Simulation summary

Formula; Case; Method; Remark; Segregation energy from the sixth atomic layer to the top atomic layer (negative if favourable) [eV]; Segregation energy from the sixth atomic layer to the second atomic layer (negative if favourable) [eV]; Segregation energy from the sixth atomic layer to the third atomic layer (negative if favourable) [eV]; Segregation energy from the sixth atomic layer to the fourth atomic layer (negative if favourable) [eV]
clean GaSb(110); neutral Ge atom on Ga's site, 1.58 nm² cell; r²SCAN+rVV10; this method missed its lab check; -0.65; -0.19; -0.17; -0.01
unpassivated clean InAs(110) surface; neutral Sb atom on As's site, 1.57 nm² surface cell; ωB97M-V//r²SCAN+rVV10; r2SCAN+rVV10 missed its lab check; -0.28; -0.03; -0.08; -0.01
Cl/Ge(110); neutral Al atom on Ge's site, 1.36 nm² surface cell; RPBE//r²SCAN+rVV10; "r2SCAN+rVV10 missed its lab check; includes the strain of a crowded layer"; -0.80; -0.07; -0.09; -0.11
unpassivated clean InN(101̄0) surface; neutral Be atom on In's site, 1.61 nm² surface cell; rev-vdW-DF2//r²SCAN+rVV10; "r2SCAN+rVV10 missed its lab check; may include the trapping of the dopant's carrier"; -1.48; -0.53; -0.23; 0.00
unpassivated clean GaSb(110) surface; neutral B atom on Ga's site, 1.58 nm² surface cell; r²SCAN+rVV10; this method missed its lab check; 0.03; -0.07; -0.07; -0.01